Q: What does DFT-HSE06 give for ZrAl7 (space group Fm-3m) (remark: without LO-TO splitting)?
A: The top optical phonon is 348 cm-1.